DFT results

Ir1 Y3 Zn2 in P4/mmm was studied in GGA-PBEsol, where its density of states within about 0.2 eV of the Fermi level equals 0.686 states/eV per atom, its Drude plasma energy (mean over directions) equals 4.136 eV, its Drude plasma energy (in the basal plane) equals 4.553 eV, its Drude plasma energy (along c) equals 3.137 eV, its resistivity times mean free path, ρλ (mean over directions) equals 14.22 10⁻¹⁶ Ω m² and its resistivity times mean free path, ρλ (in the basal plane) equals 12.10 10⁻¹⁶ Ω m².

Pd1 Ta1 in P4/nmm (+3% biaxial strain in the (001) plane, other dimensions held) was studied in HISS (remark: without LO-TO splitting), where its top optical phonon equals 192 cm⁻¹.

Ti3ZnN in Pm-3m was studied in DFT-LDA, where its calculated band gap equals 0.00 eV.

Hg1 Mg1 S2 in Pmn2₁ (on the lattice of MgHgSe2) was studied in HISS (remark: without LO-TO splitting), where its top optical phonon equals 342 cm⁻¹.

Within PET-MAD-S 1.6 (machine-learned potential), Al2 Mo1 Pt1 in P4/mmm (remark: doubtful: it relaxed to a cell whose proportions differ from the given one's by over 8%) is found to have a lowest optical phonon at the zone centre (negative if imaginary) of 111.4 cm⁻¹.

Sn5SSe4 in C2/m was studied in r2SCAN+rVV10, where its energy of formation equals -0.45 eV per atom.

Within r²SCAN, Ag2CdTiS2Se2 in Fmm2 is found to have an energy of formation of -0.74 eV per atom.

Within GGA-PBEsol, Ge1 O4 Sn1 in Pmn2₁ is found to have a volume of 10.8 Å³ per atom.

Within GW (G0W0 from r2SCAN), CaZnP in C2/m (+3% uniaxial strain along [010], other dimensions held) is found to have a calculated band gap of 1.20 eV.

Na2ScSbS4 in P2/m was studied in GGA-PBEsol, where its calculated band gap equals 1.33 eV.

Cu1 Li5 O4 in C2/m (-1% biaxial strain in the (100) plane) was studied in r²SCAN, where its volume equals 9.2 Å³ per atom.

Al1 Ba2 Nb1 O6 in P4/mmm was studied in MACE-MPA-0 (machine-learned potential), where its energy of formation equals -2.96 eV per atom.

Hf4Au4InGa3 in P-43m (at 2 GPa) was studied in DD-r2SCANH, where its calculated smallest direct gap equals 0.843 eV.

Within CHGNet 0.3.0 (machine-learned potential), fluorite-type NiSi₂ (-2.25% biaxial strain in the (110) plane, other dimensions held) is found to have an energy relative to the unstrained cell of 13.03 meV/atom and a mean in-plane stress, positive in tension of -8.774 GPa.

Within DFT-LDA, Pt3 Ti1 in I4/mmm (on the lattice of TiAl3) is found to have a density of states within about 0.2 eV of the Fermi level of 0.655 states/eV per atom and a mean Fermi velocity of 3.350 10⁵ m/s.

Ba1 S3 in P4̄2₁m (+0.5% biaxial strain in the (001) plane) was studied in MACE-MPA-0+D3(BJ) (machine-learned potential), where its energy relative to the unstrained cell equals 0.306 meV/atom and its mean in-plane stress, positive in tension equals 0.390 GPa.